First-principles data

Formula & Method & Result \\
\hline
gas-phase formation of Nb(CH$_3$O)$_4$Cl and CH$_3$OH from Nb(CH$_3$O)$_5$ and HCl by protonolysis & ωB97X-D3(BJ) & entropy of activation at 298 K with respect to the free reactants (singlet channel, 1 bar standard state) -151.6 J/(mol K); ΔZPE‡ (singlet, relative to separated reactants) 8.8 kJ mol⁻¹ \\
reaction WBr5(g) + SiH3N(CH3)2(g) → W(N(CH3)2)Br4(g) + SiH3Br(g) (ligand exchange) & ωB97X-D3(BJ) (ωB97X-V for some structures) & activation entropy at 298 K and 1 bar relative to the separated reactants on the doublet surface -216.5 J/(mol K); ΔZPE‡ (doublet, relative to separated reactants) 8.0 kJ mol⁻¹ \\